Q: What does r2SCAN meta-GGA give for a Mg–Ge defect pair (MgSi–GeSi) in 4H-SiC (No. 186) (first defect on the hexagonal (h) and second on the cubic (k) Si site, net magnetic moment 3 μB when the charge is +1 and 2 μB when it is 0) (remark: the pair isn't bound at some charges; such values missed their lab check)?
A: The relaxation energy (charge +1, from the geometry of charge 0) is 0.19 eV, the Huang Rhys factor (charge +1, from the geometry of charge 0) is 2.7, the effective phonon energy (charge +1, along the +1/0 configuration coordinate) is 52 meV, the relaxation energy (charge 0, from the geometry of charge +1) is 0.18 eV, the Huang Rhys factor (charge 0, from the geometry of charge +1) is 2.5 and the effective phonon energy (charge 0, along the +1/0 configuration coordinate) is 53 meV.

Q: What does HSE06 hybrid DFT give for Ni in an interstitial position (Niᵢ) in alpha-Al₂O₃ (total magnetic moment 0 μB for q = 0 and 1 μB for q = -1) (remark: one charge is never the lowest (negative U); such values missed their lab check)?
A: The relaxation energy (charge 0, from the geometry of charge -1) is 1.64 eV, the Huang Rhys factor (charge 0, from the geometry of charge -1) is 41, the effective phonon energy (charge 0, along the 0/-1 configuration coordinate) is 33 meV, the effective phonon energy (charge -1, along the 0/-1 configuration coordinate) is 35 meV and the emission width at 0 K (hole capture at charge -1) is 0.67 eV.

Q: What does HISS give for a substitutional C impurity at the Al site (CAl) in w-AlN (total magnetization (μB): 1 for q = -2, 0 for q = -3, metastable minimum for q = -2) (remark: one charge is never the lowest (negative U); such values missed their lab check)?
A: The relaxation energy (charge -2, from the geometry of charge -3) is 1.09 eV, the Huang Rhys factor (charge -2, from the geometry of charge -3) is 17, the effective phonon energy (charge -2, along the -2/-3 configuration coordinate) is 57 meV, the relaxation energy (charge -3, from the geometry of charge -2) is 1.16 eV, the Huang Rhys factor (charge -3, from the geometry of charge -2) is 17 and the effective phonon energy (charge -3, along the -2/-3 configuration coordinate) is 64 meV.

Task: estimate the r2SCAN meta-GGA result for Rh on Ti's site in rutile TiO2 (P42/mnm) (net spin 1 μB at charge 0 and 0 μB at charge -1) (remark: depends on the cell's size; such values missed their lab check).
Answer: relaxation energy (charge 0, from the geometry of charge -1) 0.55 eV, Huang Rhys factor (charge 0, from the geometry of charge -1) 8.8, effective phonon energy (charge 0, along the 0/-1 configuration coordinate) 49 meV, relaxation energy (charge -1, from the geometry of charge 0) 0.56 eV, Huang Rhys factor (charge -1, from the geometry of charge 0) 8.7 and effective phonon energy (charge -1, along the 0/-1 configuration coordinate) 50 meV

Q: What does HSE06 hybrid DFT give for a substitutional Sb impurity at the Si site (SbSi) in sinoite (Si₂N₂O) (total magnetic moment 0 μB for q = -1 and 1 μB for q = -2) (remark: one charge is never the lowest (negative U); the same atoms are lower as another defect; such values missed their lab check)?
A: The relaxation energy (charge -1, from the geometry of charge -2) is 1.70 eV, the Huang Rhys factor (charge -1, from the geometry of charge -2) is 57, the effective phonon energy (charge -1, along the -1/-2 configuration coordinate) is 26 meV, the relaxation energy (charge -2, from the geometry of charge -1) is 1.53 eV, the Huang Rhys factor (charge -2, from the geometry of charge -1) is 37 and the effective phonon energy (charge -2, along the -1/-2 configuration coordinate) is 37 meV.

Q: What does DD-r2SCAN give for an O–H defect pair (Oᵢ–Hᵢ) in bixbyite In₂O₃ (total magnetization (μB): 0 for q = +1, 1 for q = 0, metastable minimum for q = +1) (remark: a lower electronic state was found; one charge is never the lowest (negative U); from an extrapolated curve; such values missed their lab check)?
A: The relaxation energy (charge 0, from the geometry of charge +1) is 4.39 eV.

Q: What does HSE06 hybrid DFT give for a Zr–Ge defect pair (ZrSi–GeSi) in low quartz (SiO₂) (total magnetic moment 0 μB for q = 0 and 1 μB for q = -1) (remark: the same atoms are lower as another defect; the pair isn't bound at some charges; from an extrapolated curve; such values missed their lab check)?
A: The relaxation energy (charge -1, from the geometry of charge 0) is 2.97 eV.

Q: What does r2SCAN meta-GGA give for Si on Hf's site next to W on Hf's site in monoclinic HfO2 (P21/c) (net spin 0 μB at charge +2 and 1 μB at charge +1) (remark: such values missed their lab check)?
A: The relaxation energy (charge +2, from the geometry of charge +1) is 0.84 eV, the Huang Rhys factor (charge +2, from the geometry of charge +1) is 15, the effective phonon energy (charge +2, along the +2/+1 configuration coordinate) is 46 meV, the relaxation energy (charge +1, from the geometry of charge +2) is 0.84 eV, the Huang Rhys factor (charge +1, from the geometry of charge +2) is 16 and the effective phonon energy (charge +1, along the +2/+1 configuration coordinate) is 45 meV.

Q: What does r2SCAN meta-GGA give for N on C's site in C (Fd-3m) (net spin 1 μB at charge 0 and 0 μB at charge -1) (remark: such values missed their lab check)?
A: The relaxation energy (charge 0, from the geometry of charge -1) is 0.27 eV, the Huang Rhys factor (charge 0, from the geometry of charge -1) is 3.0, the effective phonon energy (charge 0, along the 0/-1 configuration coordinate) is 90 meV, the relaxation energy (charge -1, from the geometry of charge 0) is 0.26 eV, the Huang Rhys factor (charge -1, from the geometry of charge 0) is 3.0 and the effective phonon energy (charge -1, along the 0/-1 configuration coordinate) is 89 meV.

Q: What does HSE06 hybrid DFT give for interstitial Ni in As2Se3 (C2/m) (remark: a lower state may be missing; unreliable, as a larger cell changes the relaxation energy greatly; this method missed its lab check on levels)?
A: The relaxation energy (hole capture at charge +1) is 0.59 eV.

Q: What does HISS give for Bi on Si's site next to C on Si's site in diamond cubic Si (Fd-3m) (net spin 0 μB at charge +1 and 1 μB at charge 0) (remark: such values missed their lab check)?
A: The relaxation energy (charge +1, from the geometry of charge 0) is 0.48 eV, the Huang Rhys factor (charge +1, from the geometry of charge 0) is 13, the effective phonon energy (charge +1, along the +1/0 configuration coordinate) is 37 meV, the effective phonon energy (charge 0, along the +1/0 configuration coordinate) is 24 meV and the emission width at 0 K (hole capture at charge 0) is 0.29 eV.

Task: estimate the r2SCAN meta-GGA result for an O interstitial (Oᵢ) in monoclinic ZrO₂ (total magnetic moment 0 μB for q = +2 and 1 μB for q = +1) (remark: one charge is never the lowest (negative U); from an extrapolated curve; such values missed their lab check).
Answer: relaxation energy (charge +2, from the geometry of charge +1) 0.88 eV and Huang Rhys factor (charge +2, from the geometry of charge +1) 16